Computed values

Task: estimate the MACE-MPA-0+D3(BJ) (machine-learned potential) result for a neutral Sb-on-As antisite (site 1 of 2) in Mg6As2BiSb [C2] (30-atom cell, from the pure elements).
Answer: energy of formation 0.74 eV